DFT results

BeNaP (P4/nmm) / PBEsol / Θ_D (elastic) 545.7 K
IrRbSe2 (R-3m) / PBEsol / Θ_D (elastic) 245.7 K
Sn2Si2CGe3 (Cm) / PET-OMAD-S (machine-learned potential) / Θ_D (elastic) 332.2 K
Be7MgS5Se3 (P3m1) / PBEsol / Θ_D (elastic) 504.1 K
Zr2TaIn (P4/mmm) / PBEsol / Θ_D (elastic) 261.5 K
ZnIr2Zr (P4/mmm) / HSE06 / Θ_D (elastic) 325.3 K
Mo3In (P4/mmm) / HSE12s / Θ_D (elastic) 393.6 K
SnMg2GeN4 (I-4) / PBEsol / Θ_D (elastic) 537.7 K
ordered In2S0.5Se0.5 (C2/m) / rVV10 / Θ_D (elastic) 163.7 K
WNb2CN2 (Amm2) / PBEsol / Θ_D (elastic) 698.2 K
Sr2TiO3F2 (P4/nmm) / PBEsol / Θ_D (elastic) 416.0 K
PbLi4Sb2 (R-3m) / PBEsol / Θ_D (elastic) 243.6 K